Computed values

| crystal | space group | case | method | remark | result |
|---|---|---|---|---|---|
| an N vacancy with added 2 H near the interface of Al2SiO5 on GaN(0001) | - | 1.5 Å into the GaN from interface 1, the Ga face, (0001), of GaN against Al2SiO5 | HISS | one site in one model; the defect moves or rebonds away from this site; includes a wider rearrangement of the stack; not checked against measurements | binding energy (positive if bound) relative to 2 free H atoms (charge +3 before and after) 3.37 eV; binding energy (positive if bound) relative to 2 free H atoms (charge +2 before and after) 3.38 eV; binding energy (positive if bound) relative to 2 free H atoms (Fermi level at mid-gap of GaN) 3.37 eV |
| beta-gallium(III) oxide | C2/m | Li_Ga-Al_Ga, charge 0, spin 1, on the Ga site with 4 O at a mean 1.84 Å and the Ga site with 6 O at a mean 2.00 Å, about C1 symmetry, nucleus: Al with 6 O at 1.88 to 1.99 Å, part of the defect, 3.65 Å from the atom with the most spin | DD-PBE0 on HSE06 geometries | the isotropic part lacks core polarization | isotropic ²⁷Al hyperfine coupling a -9.73 MHz; axial ²⁷Al hyperfine coupling b (A∥ = a + 2b) 0.56 MHz |
| gallium nitride | - | S_N-Li_Ga, charge -1 | r²SCAN | - | Bader charge of Ga (mean over 2 atoms 3.8 Å from the defect's centre) 1.60 e |
| TiO2:La,Li (rutile, 1 La_Ti + 1 Li_i in 16 f.u.) | - | lowest arrangement found, stress-free, space group P1 | r²SCAN+rVV10 | not checked against measurements; the rutile cell is partly reconstructed; the rutile cell can't hold a distortion that may lower it | share of O in the valence band edge 0.98; share of Ti in the conduction band edge 0.94; share of O in the conduction band edge 0.06 |
| In-Ga-Zn oxide (amorphous, 1:3:6 metal atomic ratio) | - | O atom (bonded to 2 Ga and 1 Zn; 2.92 Å from the defect) at an O vacancy (charge 0; the missing O was bonded to 1 Ga and 3 Zn; nearest metals Zn at 1.4 Å, Ga at 1.6 Å, Zn at 2.4 Å, Zn at 2.6 Å and Zn at 3.3 Å) | r²SCAN | not checked against measurements; a learned potential made the glass; includes a lasting rearrangement of the glass; with the core hole its sign may differ | initial-state O 1s binding-energy shift (relative to its element's mean in the defect-free film) -0.35 eV; initial-state O 1s binding-energy shift (relative to the same atom without the defect) -0.22 eV |
| sapphire (aluminum oxide) | - | V_O-Ge_Al, net spin 0 μB at charge +3 and 1 μB at charge +2, in a metastable form at charge +2 | r²SCAN | one charge is never the lowest (negative U); the pair isn't bound at some charges; such energies were too low in their lab check | vertical emission energy if radiative (electron capture at charge +3) 3.64 eV; vertical photoionization energy (electron release from charge +2) 6.77 eV; vertical emission energy if radiative (hole capture at charge +2) 0.38 eV; vertical photoionization energy (hole release from charge +3) 3.51 eV |
| attack of aqueous OH⁻, accompanied by N(CH3)4⁺, that breaks the Ge–Ge bond of the Ge cluster model Ge(GeH3)3-GeH3 | - | 3 further explicit waters, etchant at 1 mol/L, its parts already together, direct path with no adduct | B3LYP-D4/C-PCM | this method missed its lab check; ωB97M-V's barriers for Ge and SiGe are far above those from measured etch rates | Gibbs energy rise at 25 °C (between the two points that set ωB97M-V's barrier) 112.4 kJ/mol |
| reaction Rh(MeCp)(chd)* → Rh(cyclo[CH2CHCHCHCHCH])(MeCp)* + H* on Rh(111) precovered with 1.3 (MeCp) per nm² | - | 1.57 nm² cell, chd: 1,3-cyclohexadiene | r²SCAN+rVV10//rev-vdW-DF2 | the same calculation in rev-vdW-DF2 missed its lab check on clean surfaces' barriers; the slab's lower magnetic state isn't used | activation barrier from the adsorbed reactant 0.66 eV; energy of the transition state less that on the clean surface, both relative to the gas 0.28 eV |
| monoclinic ZrO2 | P21/c | Ta on Zr's site next to interstitial H, charge -1, C1 symmetry | PBEsol at r²SCAN's lattice | - | bond length H-Ta (at the defect) 1.809 Å |
| amorphous-phase InGaZnO4 | - | O atom (bonded to 2 In, 1 Ga and 1 Zn; 3.23 Å from the defect) at an O vacancy holding one H (charge -1; as H on metal; the missing O was bonded to 1 Ga and 3 Zn; nearest metals Zn at 1.6 Å, Zn at 1.8 Å, Ga at 1.9 Å, Zn at 2.0 Å and In at 3.4 Å) | r²SCAN | such values missed their lab check; a learned potential made the glass; metals trap two of the electrons, and in HSE06 such forms are almost never as stable as charge +1 | quadrupole coupling C_Q of ¹⁷O -1.28 MHz; field-gradient asymmetry η 0.80 |
| Al2SbAs | P-4m2 | point defect Mn_Al, an ordered alloy | HSE06 | this method missed its lab check on levels | zero phonon line (electron capture at charge 0) 0.96 eV; relaxation energy (electron capture at charge 0) 0.17 eV; mean phonon energy (electron capture at charge 0) 35 meV; lower bound on the Huang Rhys factor (electron capture at charge 0) 4.9; classical barrier to nonradiative capture (electron capture at charge 0) 0.89 eV; emission peak if radiative (electron capture at charge 0) 0.79 eV |
| hydroxylated wurtzite ZnO(0001) with a bridging OH density of 5.6 × 10¹⁴ cm⁻² | - | C atom (in C2H7O3Sn; bonded to 3 H and O; one of 2 alike) of the adsorbed product of the step O-Sn(OMe)3* + H2O → O-Sn(OH)(OMe)2* + MeOH (earlier: Sn(OMe)4 monomer binds at O-H and loses OMe as MeOH), coverage 0.92 per nm² | HSE06 ΔSCF on r²SCAN+rVV10 geometries | its lab check passed, but had no case like this; the slab has an unscreened polarization field; the slab's own field lowers the top's lines by roughly 0.2 eV against the substrate's; the product may have lower forms | core-level C 1s binding energy (from the vacuum level of the adsorbate-free surface, calibrated to one measured line) 289.53 eV |
| vitreous Hf2Si2O5N2 | - | one N2 molecule, at one cell's lowest site, centred 2.39 Å from the nearest atom of the undisturbed glass, closest contact N to Hf 2.45 Å | r²SCAN+rVV10 | not checked against measurements; a learned potential made the glass | solution energy (from the free gas, negative if bound) 0.02 eV; zero-point correction to the solution energy 0.07 eV |
| InGaZnO4 (R3m) with As on 11.1% of the In sites (1.4×10²¹ cm⁻³) | - | crystal with Ga and Zn in separate layers, periodic array of neutral dopants, at the undoped r2SCAN lattice, site symmetry m, no spin-orbit coupling | HSE06 on r²SCAN geometries | not checked against measurements; another form is close in energy, and other methods may prefer it | shift of the valence band edge on doping (aligned at the host's cores) 0.009 eV; spectral weight kept by the valence band edge 96 %; share of the valence band edge on As 0.0 % |
| vitreous ZnSnO3 | - | reaction Zn-O + H2 → Zn-H + H-O of one molecule with one Zn-O bond, lowest found in a search over such bonds | r²SCAN+rVV10 | this method missed its lab check on reaction energies; a learned potential made the glass; the search is unsure in glasses with a metal; reducing the cations instead may be far more favourable | reaction energy (from the free gas and the empty glass, negative if favourable) 0.21 eV |
| diamond cubic Si | Fd-3m | Cd on Si's site, net spin 2 μB at charge 0 and 1 μB at charge -1 | HSE06 + one-dimensional multiphonon theory | the spin is unsure; the carrier changes its orbital on the way; from an extrapolated curve; other routes probably dominate; such values missed their lab check badly, and real capture can be far faster | direct multiphonon capture cross-section at 300 K (hole capture at charge -1) 5.2e-18 cm²; direct multiphonon capture cross-section at 150 K (hole capture at charge -1) 2.4e-19 cm²; direct multiphonon capture cross-section at 450 K (hole capture at charge -1) 4e-17 cm²; direct multiphonon capture coefficient at 300 K (hole capture at charge -1) 8.1e-11 cm³/s; activation energy of the capture cross-section near 300 K (hole capture at charge -1) 0.13 eV |
| gaseous AlCl2(NH3) | - | name: amminedichloroaluminium | binary-encounter-Bethe (BEB) theory on G0W0 levels//ωB97X-D3(BJ) | not checked against measurements | electron energy at the peak of the ionization cross section 64 eV |
| rutile tin dioxide | - | point defect S_O, net spin 0 μB at charge +2 and 1 μB at charge +1, in a metastable form at charge +2 | HISS | one charge is never the lowest (negative U) | mass-weighted displacement ΔQ between the charge states (+2/+1) 7.16 amu^½ Å; largest displacement of an atom between the charge states (+2/+1) 0.79 Å |
| (-111)-oriented monoclinic HfO2 with a bare surface | - | band of the antisymmetric Hf-O stretch of O bonded to three Hf and Mo (one mode per cell) at the reacting site after the step MoCl5 → MoCl4* + Cl*, 1.3 nm² cell | PBEsol | such values missed their lab check in r2SCAN+rVV10; the product may have lower forms; less sure, as it couples to atoms that were held | harmonic wavenumber 573 cm-1 |
| a-InGaO (In:Ga = 1:2) | - | In atom (bonded to 6 O; 3.51 Å from the defect) at an O vacancy (charge +2; the missing O was bonded to 2 In and 1 Ga; nearest metals Ga at 2.2 Å, In at 2.5 Å, Ga at 2.5 Å, In at 2.9 Å and In at 3.5 Å) | LAK on r²SCAN geometries | such values missed their lab check, which had only other elements; a learned potential made the glass | quadrupole coupling C_Q of ¹¹⁵In -118 MHz |
| hydroxylated (101) face of α-cristobalite SiO2 with 4.9 OH nm⁻² present as single silanols | - | band of the Hf-O stretch of OH bonded to Hf (mixed with the bend of OH bonded to Hf; the 2nd highest in wavenumber of 3 such; one mode per cell) at the reacting site after the step O-HfCl(OH)2* + H2O → O-Hf(OH)3* + HCl (earlier: HfCl4 binds at O-H and loses Cl as HCl, then H2O replaces the grafted group's Cl with OH, releasing HCl (twice)), 1.6 nm² cell | r²SCAN+rVV10 | such values missed their lab check in r2SCAN+rVV10; the product may have lower forms | harmonic wavenumber 617 cm-1 |
| O/ZrN(100) with 19.1 O atoms nm⁻² adsorbed on the originally clean surface | - | 0.84 nm² cell | RPBE//r²SCAN+rVV10 | a rebuilt layer, which a real surface needn't reach; the slab may be too thin | work function 4.63 eV; change in work function from the unmodified surface 2.50 eV |
| the gas-phase ion-pair formation e⁻ + LaCl3(thf) → LaCl3⁻ + THF⁺ + e⁻ | - | thf: tetrahydrofuran | ωB97M-V//ωB97X-D3(BJ) | not checked against measurements | thermochemical threshold energy at 0 K 9.24 eV |
| gas-phase abstraction Ru(cod)(CO)3 + CH3 → Ru(cyclo[CH2CH2CHCHCH2CHCHCH])(CO)3 + CH4 | - | cod: 1,5-cyclooctadiene | r²SCAN-D4//ωB97X-D3(BJ) | the same calculation in ωB97M-V missed its lab check on transition metals' reaction enthalpies | reaction enthalpy at 298 K -83.3 kJ/mol |